Calculated properties

1. CuCo(100) surface [C2/m], 10.1 Å film: vdW-DF-cx work function 4.87 eV
2. Fe5Mn [P-3m1]: PET-OMat-S (machine-learned potential) bulk modulus 146 GPa
3. SnGeO4 [I41md], (110) surface, 9.4 Å film: LDA electron affinity 6.86 eV
4. ordered Ge0.5Si2Sn0.5C2 [P3m1], P at the C position (site 1 of 4), 1 in 12: PET-OMat-S (machine-learned potential) substitution energy 0.81 eV
5. ordered InAl0.25Ga0.75O3 [R3]: PBE (remark: doubtful: the cell and its end members may not have kept one structure) energy of mixing from InAlO3 and InGaO3 in the R32 structure 0.743 meV/atom
6. Mo3W2Nb(100) surface [C2/m], 4.7 Å film: PBEsol density of states within about 0.2 eV of the Fermi level 1.362 states/eV per atom
7. vacancy-ordered double perovskite cesium hexaiodostannate(111) surface, 20.0 Å film: PBEsol+D3 electron affinity 5.47 eV
8. Bi2InSbTe6 [Cm], sheet, 2 layers: rSCAN (remark: doubtful) electron affinity 4.55 eV
9. PbBr2 (lead(II) bromide) [P6_3mc], nanosheet, 4 layers: HSE06@PBE (remark: doubtful) electron affinity 4.03 eV
10. ordered Ta0.75Nb0.25C [Pmmm], neutral C monovacancy (site 1 of 3), 32-atom cell: PBEsol density of states within about 0.4 eV of the Fermi level 0.338 states/eV per atom
11. CuCaO2 [P4/mmm], Sr at the Ca position, 1 in 8: LAK density of states within about 0.4 eV of the Fermi level 0.169 states/eV per atom
12. WTa(010) surface [Cmme], 9.2 Å film: r2SCAN work function 4.91 eV
13. InF3 (indium(III) fluoride) [R-3m]: PET-MAD-S 1.6 (machine-learned potential) shear modulus (Hill average) 36.91 GPa, Young's modulus (Hill average) 98.56 GPa, Poisson's ratio (Hill average) 0.335, longitudinal speed of sound in a polycrystal 6.067 km/s, transverse speed of sound in a polycrystal 3.021 km/s, elastic Debye temperature 387.7 K
14. ZrSiN2F2(010) surface [Fdd2], 9.8 Å film: PBEsol surface energy 0.93 J/m2
15. ordered SrNiSi0.5Ge0.5 [Pmm2], neutral Ge monovacancy, 24-atom cell: r2SCAN density of states within about 0.4 eV of the Fermi level 0.695 states/eV per atom
16. Cd2PCl [R3m], Se at the Cl position, under +2.4% of biaxial strain in the (0001) plane (on the ordered crystal's own axes), 1 in 7: PET-OMAD-S (machine-learned potential) substitution energy 0.21 eV